Simulation summary

1. zinc-blende BP [F-43m], interstitial Mn: DD-RSH-CAM nearest-neighbour Mn–B distance, charge state +2 2.07 Å, nearest-neighbour Mn–B distance, charge state +1 2.00 Å, nearest-neighbour Mn–B distance, charge state 0 2.02 Å